Task: estimate the rev-vdW-DF2 result for Al(Me-amd)(CH₃)₂ on the Al/Ru-terminated RuAl(110) surface (Me-amd: N,N'-dimethylacetamidinate) (remark: some starts fell apart, so it may be short-lived).
Answer: ΔZPVE on adsorption 0.04 eV, net Bader charge of the adsorbate -0.11 e, ΔΦ_ads at an area of 1.01 nm² per adsorbate -1.35 eV and highest-frequency harmonic mode of the adsorbate 3065 1/cm

Task: estimate the rev-vdW-DF2 result for PH₃ on Al-terminated Ni₂Al₃(101̄1).
Answer: ΔZPVE on adsorption 0.06 eV, net Bader charge of the adsorbate -0.17 e, ΔΦ_ads at an area of 1.21 nm² per adsorbate -0.43 eV and highest-frequency harmonic mode of the adsorbate 2334 1/cm

Task: estimate the rev-vdW-DF2 result for Al(N(CH3)2)2(Me-amd) adsorbed on Al-terminated NiAl(100) (Me-amd: N,N'-dimethylacetamidinate).
Answer: ΔZPVE on adsorption 0.05 eV, ΔΦ_ads at an area of 1.49 nm² per adsorbate -0.61 eV and highest-frequency harmonic mode of the adsorbate 3073 1/cm

Q: What does rev-vdW-DF2 give for CH₂CCH₂ adsorbed on the Hf/N termination of HfN(100)?
A: The ΔZPVE on adsorption is 0.02 eV, the net Bader charge of the adsorbate is -1.18 e, the ΔΦ_ads at an area of 1.03 nm² per adsorbate is 0.57 eV and the highest-frequency harmonic mode of the adsorbate is 2961 1/cm.